Simulation summary

Crystal; Symmetry; System; Functional; Lattice constant a [Å]; Lattice constant b [Å]; Lattice constant c [Å]; Density [g/cm³]; Mean distance to the nearest neighbour [Å]; Shortest distance from Ni to its first shell of neighbours [Å]
MoNiAg2Al6; Amm2, orthorhombic; at 6 GPa; r²SCAN; 4.408; 4.382; 14.78; 6.194; 2.562; 2.435